Computed values

PBE run on Cd4Zn4S6TeSe (space group Fmm2) finished: mean distance from Te to its 4 nearest neighbours = 2.700 Å
r2SCAN run on Mg2Cd2HgTeSe4 (space group No. 5) finished: mean distance from Te to its 4 nearest neighbours = 2.794 Å, mean distance from Se to its 4 nearest neighbours = 2.638 Å
PBE run on SnGeSb2TeSe4 (space group No. 8) finished: mean distance from Te to its 4 nearest neighbours = 2.997 Å, mean distance from Se to its 4 nearest neighbours = 2.918 Å
PBEsol run on Mg2Cd2TeSe3 (space group No. 5) finished: mean distance from Te to its 4 nearest neighbours = 2.772 Å, mean distance from Se to its 4 nearest neighbours = 2.614 Å
r2SCAN run on HgZn3Te4 (space group Cm) finished: mean distance from Te to its 4 nearest neighbours = 2.699 Å